{"compound": "PuCs₂Br₅Cl", "space_group": "Cm", "method": "HSE06+SOC", "remark": "doubtful: it includes the strain energy of another functional's geometry", "ΔE_mix vs. P3̄m1 Cs₂PuCl₆ and P3̄m1 Cs₂PuBr₆ [meV atom⁻¹]": 1.602}